Calculated properties

r²SCAN+rVV10 gives HfSi2(021) covered by Sn(110) a work of separation W_sep of 1.44 J/m², a d_min (film–substrate) of 2.56 angstrom and a contact potential across the interface of -0.333 eV.
r²SCAN+rVV10 with HSE06 band edges predicts that P-3m1 CaCd2P2(0001) on P42/nmc HfO2(001), fit 2 has a valence band step from HfO2 to CaCd2P2 of 4.24 eV and a conduction band step from HfO2 to CaCd2P2 of -0.450 eV.
r²SCAN+rVV10 predicts that hexagonal GaN(10-10) covered by CoSi(111) (remark: this method failed a lab check: work of separation) has a work of separation W_sep of 2.85 J/m².
r²SCAN+rVV10 gives tetragonal HfO2(101) covered by Nb3Pt(111), lattice match 2 (remark: this method failed a lab check: work of separation) a work of separation W_sep of 2.44 J/m².
r²SCAN+rVV10 predicts that hexagonal MoTe2(0001) covered by ThO2(111) has a work of separation W_sep of 0.409 J/m², a d_min (film–substrate) of 3.18 angstrom and an interfacial dipole shift of -0.184 eV.
r²SCAN+rVV10 predicts that Lu2Si2O7(110) covered by ThN(111), lattice match 2 has a d_min (film–substrate) of 2.27 angstrom and an interfacial dipole shift of 0.354 eV.
r²SCAN+rVV10 predicts that Ca3PN(110) covered by Mg(0001) (remark: this method failed a lab check: work of separation) has a work of separation W_sep of 0.837 J/m².
r²SCAN+rVV10 gives SiC(100) [F-43m] covered by InGaAs2(100) [zincblende (110)] a d_min (film–substrate) of 1.84 angstrom.
r²SCAN+rVV10 with HSE06 band edges predicts that the hexagonal BN(0001)/CaF2(111) heterojunction has a valence band step from CaF2 to BN of 2.73 eV and a conduction band step from CaF2 to BN of -1.24 eV.
r²SCAN+rVV10 gives NiF2(100) covered by Sr4P2O(001) a work of separation W_sep of 1.01 J/m², a d_min (film–substrate) of 2.30 angstrom and an interfacial dipole shift of -2.07 eV.
r2SCAN gives O4Ti3 (space group I4/mmm, No. 139) a first-step copper uptake by weight of starting material of 40.8 %.
r²SCAN+rVV10 gives BaSrTi2O6(110) [perovskite (100)] covered by TiAl(110) (remark: this method failed a lab check: work of separation) a work of separation W_sep of 2.59 J/m².
r²SCAN+rVV10 predicts that PbSe(111) covered by TiTe2(0001) (remark: this method failed a lab check: work of separation) has a work of separation W_sep of 0.265 J/m².
r²SCAN+rVV10 gives SrGeSe2 (space group Pnma) a compression modulus of 33 GPa.
r2SCAN gives Cu2MoO5 (space group C2/m, No. 12) a compression modulus of 64 GPa.
r²SCAN+rVV10 gives Sr3SiO(100) covered by Ti5Te4(100) a d_min (film–substrate) of 2.87 angstrom and an interfacial dipole shift of 2.11 eV.
Experiment gives ThC (Fm-3m) a density of 10.6 g/cm³ (cubic, 298 K) and a cohesive energy of 1435 kJ/mol (heats of formation). r2SCAN gives rock salt thorium monocarbide (space group Fm-3m, No. 225) a D_calc of 10.51 g/cc, an energy above the lowest-energy combination of other phases of -2 meV atom⁻¹, a cohesion energy of 7.19 eV per atom and a density of states at the Fermi level of 0.40 per eV per atom.
r²SCAN+rVV10 gives Pnma ZrGe(110) on P4/mmm FePt(001) a work of separation W_sep of 3.46 J/m², a d_min (film–substrate) of 2.45 angstrom and a contact potential across the interface of -0.811 eV.
r²SCAN+rVV10 with HSE06 band edges gives the LaCuO2(01-12)/BaSnO3(100) heterojunction a valence band step from BaSnO3 to LaCuO2 of 0.980 eV and a conduction band step from BaSnO3 to LaCuO2 of 2.21 eV.
r²SCAN+rVV10 gives Ru(0001) covered by Ir3Si(101) a work of separation W_sep of 5.48 J/m², a d_min (film–substrate) of 2.54 angstrom and a contact potential across the interface of 0.00213 eV.
r²SCAN+rVV10 gives Fm-3m KCl(100) on P3121 Te(10-10) a work of separation W_sep of 0.204 J/m², a d_min (film–substrate) of 3.35 angstrom and an interfacial dipole shift of -0.396 eV.
r²SCAN+rVV10 with HSE06 band edges gives Immm LiC(011) on I-42d AgAlS2(101) a valence band step from AgAlS2 to LiC of -1.25 eV and a conduction band step from AgAlS2 to LiC of 0.206 eV.
r²SCAN+rVV10 with HSE06 band edges gives the MgTa2O6(100)/B(10-11) heterojunction a valence band step from B to MgTa2O6 of -3.53 eV and a conduction band step from B to MgTa2O6 of -1.14 eV.
r²SCAN+rVV10 gives Fm-3m Th(111) on Pnma MoO3(100) a d_min (film–substrate) of 2.20 angstrom and an interfacial dipole shift of -2.77 eV.